{"formula": "monoclinic CdMg5S6", "sg": "C2/m", "xc": "DFT (r2SCAN)", "remark": "no self-trapped carrier was found", "self-trapping energy for holes [eV]": 0.00}
{"formula": "orthorhombic CdSiAsP", "sg": "I212121", "xc": "hybrid DFT (HSE06)", "theoretical smallest valence-to-conduction band separation at the same k-point [eV]": 1.85, "theoretical fundamental gap including spin–orbit effects [eV]": 1.83}
{"formula": "tetragonal TlGaSe2 (thallium gallium selenide)", "sg": "I4/mcm", "xc": "DFT (r2SCAN)", "density ρ [g/cm^3]": 6.72, "decomposition energy (negative if stable) [meV per atom]": 11, "E_coh [eV atom⁻¹]": 3.18, "experiment": "density 6.72 g/cm³ (TlSe type, high-pressure form II, directly measured density)"}
{"formula": "triclinic GeV2O6", "sg": "P-1", "xc": "r2SCAN+U", "shear modulus [GPa]": 69, "modulus of elasticity in tension [GPa]": 181}